First-principles data

We ran GAM on Ra2YMoO6 (space group No. 225) (remark: without LO-TO splitting) and found that its maximum zone-center phonon frequency (no LO-TO splitting) is 687 1/cm.
When Y2In2BN5 (space group No. 166) is calculated with DFT-PBEsol (remark: without LO-TO splitting), the maximum zone-center phonon frequency (no LO-TO splitting) is 668 1/cm.
We ran DFT-PBEsol on NaAlAsH (space group P63mc) (on the lattice of NaAlPH) (remark: without LO-TO splitting) and found that its maximum zone-center phonon frequency (no LO-TO splitting) is 1632 1/cm.
We ran DFT-PBEsol on WAlO4 (space group No. 12) (remark: without LO-TO splitting) and found that its maximum zone-center phonon frequency (no LO-TO splitting) is 876 1/cm.
When SrBi2S6 (space group No. 162) is calculated with DFT-PBEsol (remark: without LO-TO splitting), the maximum zone-center phonon frequency (no LO-TO splitting) is 286 1/cm.
We ran SevenNet-l3i5 (machine-learned potential) on MgHfPtZn (space group No. 216) (at 5 GPa) (remark: without LO-TO splitting) and found that its maximum zone-center phonon frequency (no LO-TO splitting) is 294 1/cm.
We ran PET-OMAD-S (machine-learned potential) on InGa2P2Sb (space group No. 44) (uniaxial strain ∥ [010]: -2.25%) (remark: without LO-TO splitting) and found that its maximum zone-center phonon frequency (no LO-TO splitting) is 333 1/cm.
We ran DFT-r2SCAN on ferruccite (NaBF4) (space group No. 63) (remark: without LO-TO splitting) and found that its maximum zone-center phonon frequency (no LO-TO splitting) is 1106 1/cm.
When Sc2AsBi (space group No. 194) (at 1.5 GPa) is calculated with SevenNet-0 (machine-learned potential) (remark: without LO-TO splitting), the maximum zone-center phonon frequency (no LO-TO splitting) is 213 1/cm.
When ZnPt2In (space group No. 25) ((010) in-plane biaxial strain of +1%) is calculated with MACE-MPA-0 (machine-learned potential) (remark: without LO-TO splitting), the maximum zone-center phonon frequency (no LO-TO splitting) is 178 1/cm.
We ran DFT (LDA) on BeHgS2 (space group P-4m2) (remark: without LO-TO splitting) and found that its maximum zone-center phonon frequency (no LO-TO splitting) is 543 1/cm.
We ran DFT-HSE06 on Ga4NAs2Sb (space group I-42m) (remark: without LO-TO splitting) and found that its maximum zone-center phonon frequency (no LO-TO splitting) is 536 1/cm.